baddeleyite-type HfO2, Ba_Hf-S_O, lowest-energy configuration for each charge state | DD-r2SCAN (remark: its two charges lie on unlike sites or axes; not checked against measurements) | (0/2+) charge transition level above the VBM: 2.70 eV | pressure coefficient of ε(+2/0) − E_V: 0 meV/GPa | shift per unit pressure of the (+2/0) trap depth measured from the conduction band edge, E_C − E_T: 8 meV/GPa
alpha-Al2O3, C_O-Zr_Al, lowest-energy configuration for each charge state | r²SCAN (remark: not checked against measurements) | (0/1+) charge transition level above the VBM: 1.99 eV | pressure coefficient of ε(+1/0) − E_V: 2 meV/GPa | shift per unit pressure of the (+1/0) trap depth measured from the conduction band edge, E_C − E_T: 48 meV/GPa
rutile TiO2 in P4_2/mnm, point defect Ru_Ti, net spin moment: 1 μB for charge -1, 0 μB for charge -2 | DD-r2SCAN (remark: depends on the cell's size) | (2-/1-) charge transition level above the VBM: 2.79 eV | (2-/1-) charge transition level below the CBM: 0.68 eV
HfSiO4 in I4_1/amd, B_Si-F_O, lowest-energy configuration for each charge state | HSE06 (remark: not checked against measurements) | (0/1+) charge transition level above the VBM: 0.38 eV | pressure coefficient of ε(+1/0) − E_V: -12 meV/GPa | shift per unit pressure of the (+1/0) trap depth measured from the conduction band edge, E_C − E_T: 37 meV/GPa
2H-AlN, Si_Al-V_N, net spin moment: 0 μB for charge 0, 1 μB for charge -1 | r²SCAN (remark: this method missed its lab check) | (1-/0) charge transition level above the VBM: 4.10 eV | (1-/0) charge transition level below the CBM: 0.81 eV
ordered GeSe0.75S0.25 in P-1, point defect C_Se, chemically ordered alloy, 2i site, 3 Ge neighbors, mean bond length 2.57 Å | DD-RSH-CAM (remark: may be too deep; a less sure level) | (1-/0) charge transition level above the VBM: 0.19 eV
wurtzite CdS in P6_3mc, point defect Ag_i | DD-RSH-CAM + a hydrogenic model with r2SCAN's band mass (remark: a lower state may be missing; less sure for a partly filled d or f shell; this method missed its lab check) | (0/1+) charge transition level above the VBM: 2.78 eV | (0/1+) charge transition level below the CBM: 0.03 eV
stibnite (Sb2S3), point defect As_S, substitutional on Wyckoff letter c (multiplicity 4), antimony coordination number 3, mean neighbour distance 2.72 Å | HSE06 (remark: an unsure finite-size correction; not checked against measurements) | (1-/5+) charge transition level above the VBM: 0.67 eV | (1-/5+) charge transition level below the CBM: 1.16 eV
Si2CN4 in Aea2, interstitial Ru | DD-RSH-CAM (remark: a lower state may be missing; less sure for a partly filled d or f shell; the carriers may be the host's own; a charge may not be stable; this method missed its lab check) | (2+/3+) charge transition level above the VBM: 0.76 eV | (2+/3+) charge transition level below the CBM: 6.69 eV | (4-/2-) charge transition level above the VBM: 6.24 eV | (4-/2-) charge transition level below the CBM: 1.21 eV
MgZn3Se4 in P-43m, interstitial H, an ordered alloy | r2SCAN with HSE06 band edges (remark: a lower state may be missing; the host's gap may be too narrow) | (1-/1+) charge transition level above the VBM: 1.74 eV | (1-/1+) charge transition level below the CBM: 0.90 eV
ZrSiO4 in I41/amd, Y on Zr's site next to a vacancy of O, in its lowest form at each charge | DD-r2SCAN (remark: not checked against measurements) | (1-/1+) charge transition level above the VBM: 4.33 eV | pressure coefficient of ε(+1/-1) − E_V: -11 meV/GPa | shift per unit pressure of the (+1/-1) trap depth measured from the conduction band edge, E_C − E_T: 37 meV/GPa
In_Si defect in a free-standing WSi2N4 monolayer | rev-vdW-DF2 (remark: an unsure charge correction; such values missed their lab check) | (2-/1-) charge transition level above the VBM: 2.31 eV | (2-/1-) charge transition level below the CBM: -0.23 eV | CTL (-1/-2) w.r.t. vacuum: -3.04 eV
rhombohedral LaAlO3 in R-3c, Ca on Al's site | HSE06 (remark: r2SCAN misplaces the host's 4f levels; a charge may not be stable; the carriers may be the host's own; the host's gap may be too narrow; not checked against measurements) | (0/1+) charge transition level above the VBM: 0.49 eV | (0/1+) charge transition level below the CBM: 4.98 eV
2H-MoTe2 in P63/mmc, interstitial K | r2SCAN+rVV10 with HSE06 band edges + a hydrogenic model with r2SCAN's band mass (remark: a lower state may be missing) | (0/1+) charge transition level above the VBM: 1.16 eV | (0/1+) charge transition level below the CBM: 0.03 eV
orthorhombic Ta3N5, point defect Er_Ta, substitutional on Wyckoff letter c (multiplicity 4), nitrogen coordination number 6, mean neighbour distance 2.08 Å | r2SCAN with HSE06 band edges (remark: a charge may not be stable; 4f levels left out) | (2+/3+) charge transition level above the VBM: 0.44 eV | (2+/3+) charge transition level below the CBM: 1.83 eV | (2-/2+) charge transition level above the VBM: 0.83 eV | (2-/2+) charge transition level below the CBM: 1.44 eV
ordered Mg0.125Zn0.875Se in F-43m, point defect As_Zn, ordered-alloy cell, site 4b, Se coordination number 4, mean interatomic distance to these Se atoms 2.47 Å | HSE06 (remark: a charge may not be stable; the host's gap may be too narrow) | (1+/2+) charge transition level above the VBM: 0.19 eV | (1+/2+) charge transition level below the CBM: 2.30 eV